Computed values

Crystal; Symmetry; Case; Method; Energy of formation [eV per atom]
Lu2Ni6Zn11; R-3m; no spin; r²SCAN; -0.30